Simulation summary

According to HSE, monoclinic Ru2La3Ge3 in C2/m (-1% biaxial strain in the (010) plane) has a density of states within about 0.2 eV of the Fermi energy of 0.354 states/eV per atom, a strain-induced change in total energy of 2.205 meV per atom and an average of the two in-plane principal stresses (tension taken as positive) of -1.461 GPa.
According to GAM, tetragonal MoCoCaSrO6 in I-4 has a net spin moment of 0.3 Bohr magnetons per atom.
At the HSEsol level, orthorhombic GaAu2Sb2 in Cmc2_1 shows a density of states within about 0.2 eV of the Fermi energy of 0.340 states/eV per atom.
At the PET-MAD-S 1.6+D3(BJ) (machine-learned potential) level, monoclinic Al3Ga3Sb2PAs3 in Cm (+1.5% uniaxial strain along [100]) shows a strain-induced change in total energy of 1.598 meV per atom and an axial stress under uniaxial loading (tensile positive) of 1.462 GPa.
At the optB86b-vdW level, trigonal Bi2LaLi2Ag in P-3m1 shows a ΔHf of -0.6 eV per atom.
According to HSE06+BSE, tetragonal carbon diselenide (CSe2) in P4_2/mnm has a ground-state direct-exciton binding energy of 2.143 eV.
At the GGA-PBEsol level, monoclinic Sn2InPd8 in C2/m shows a lowest optical phonon frequency at Γ (imaginary shown as negative) of 69.20 cm^-1.
According to B3PW91, Cu6SnMoS8 in F-43m (+1.8% shear strain between [110] and [001]) has a theoretical smallest valence-to-conduction band gap at the same k-point of 2.126 eV.
At the r²SCAN level, M'-type lutetium tantalate (-2% biaxial strain in the (100) plane) shows a hole effective mass (harmonic mean over directions) of 1.835 m0, a strain-induced change in total energy of 9.786 meV per atom and an average of the two in-plane principal stresses (tension taken as positive) of -6.035 GPa.
At the GGA-PBEsol level, orthorhombic InPSTe2 in Imm2 shows a crystallographic density Dx of 5.660 g/cm³, an avg. NN distance rNN of 2.714 Å, a unit-cell edge length a of 3.894 Å, a lattice parameter b of 5.722 Å, a lattice parameter c of 22.81 Å and a mean distance between the phosphorus site and the 6 closest atoms of 2.759 Å.
According to vdW-DF-cx, tetragonal Y3Ag4SbO4S4 in I4mm (remark: doubtful: it includes the strain energy of another functional's geometry) has a ΔHf of -1.9 eV per atom.
According to PET-OMat-S+D3(BJ) (machine-learned potential), hexagonal strontium nickelate (remark: doubtful: the cell is unstable against strain in DFT) has a C11 of 186.5 GPa, a C12 of 63.91 GPa, a C13 of 38.16 GPa, a C33 of 251.2 GPa and a C44 of -11.75 GPa.
At the HSE06+D3(BJ) level, monoclinic W4S4Te3Se in Cm (-0.8% uniaxial strain along [010]) shows a theoretical smallest valence-to-conduction band gap at the same k-point of 0.531 eV.
According to SCAN+rVV10, hexagonal Fe2CuAuO4 in P-6m2 (+2.4% biaxial strain in the (0001) plane) has a density of states within about 0.2 eV of the Fermi energy of 0.391 states/eV per atom, a spin polarisation of the electronic states near the Fermi level of -70.85 %, a max. atomic spin moment ms of 4.113 Bohr magnetons, a strain-induced change in total energy of 7.886 meV per atom and an average of the two in-plane principal stresses (tension taken as positive) of 5.060 GPa.
At the SevenNet-0 (machine-learned potential) level, rhombohedral MgSnPb2Te4 in R-3m shows a C44 of 33.67 GPa, a Voigt-Reuss-Hill Poisson ratio ν_VRH of 0.280, a vL (polycrystal) of 3.138 km/s, a transverse sound velocity vt of the polycrystalline aggregate of 1.734 km/s and a θD^el of 180.4 K.
At the HSE level, SrCaNi4F12 in C2/m (-1% biaxial strain in the (001) plane) shows a theoretical band gap of 6.3 eV.
According to HSE06+D3, monoclinic SiH2Br2 in C2/c has a minimum distance from Br to its nearest neighbors of 2.208 Å and a longest Br bond length in the first coordination shell of 2.212 Å.
According to r²SCAN, half-Heusler IrTaGe has a cell volume per atom of 18 Å³/atom.
According to SG4, rhombohedral AuYSTe in R-3m (remark: doubtful: it includes the strain energy of another functional's geometry) has a ΔHf of -1.1 eV per atom.
According to GGA-PBEsol, monoclinic GaAl2InSb3As in Pm (-1% biaxial strain in the (001) plane) has a cell volume per atom of 28 Å³/atom.
According to GGA-PBEsol, trigonal PtLaSbO6 in P-31c (remark: doubtful) has a hole effective mass (harmonic mean over directions) of 2.703 m0.
At the r²SCAN level, orthorhombic BaBF5 in Pmn2_1 shows a conduction-band effective mass of 0.58 m0.
At the GGA-PBEsol level, orthorhombic PdCs2Se2 in Immm (remark: doubtful) shows a conduction-band effective mass of 0.94 m0.
At the GW (G0W0 from r2SCAN) level, Sr3MgO4 in Pm-3m shows a theoretical smallest valence-to-conduction band gap at the same k-point of 4.030 eV.